Calculations on cleavage along a (10-10) plane doped with Mo at Ta sites in tantalum nitride TaN in P-6m2 (WC structure type, 2.95 Mo/nm² = 1 per 4 primitive 2D cells, no net cell charge, interplanar spacing at the cut 1.70 Å, terminations N and Ta on the two faces) with r2SCAN+rVV10 on r2SCAN geometries (remark: not checked against measurements; r2SCAN probably overstates the clean faces' magnetism) yield a change in rigid work of separation per Mo atom relative to the pure crystal of -1.44 eV, a peak cohesive stress in unrelaxed cleavage, approximated by the stress at r2SCAN's peak-stress opening of 60.2 GPa and a relative change in cohesive strength vs. the pure crystal (estimated at the r2SCAN peak-stress separation) of -7.3 %. Calculations on cleavage through a sheet of Mo on Ti sites in the (100) plane of TiN in Fm-3m (2.79 Mo per nm² or 1 per 4 primitive cells of the plane, neutral cell, cut between atomic planes 2.12 Å apart, with Ti and N outermost on both sides) with r²SCAN (remark: not checked against measurements) yield a change in rigid work of separation per Mo atom relative to the pure crystal of 0.14 eV, a maximum traction under rigid separation of 33.2 GPa and a change in peak cohesive stress (σ_max − σ_max,pure)/σ_max,pure of 3.7 %.